Rb2TeO2F4 (space group I4/m), uniaxial [001] strain of -1.6% / SevenNet-l3i5 (machine-learned potential) / strain energy Es: 0.298 meV atom⁻¹ / uniaxial stress (+ tensile, − compressive): -0.283 GPa
CdSnAs2 (space group P-4m2), +2.4% biaxial strain in (001), no Poisson relaxation / PET-OMat-S (machine-learned potential) / strain energy Es: 9.378 meV atom⁻¹ / average in-plane normal stress (+ tensile, − compressive): 2.066 GPa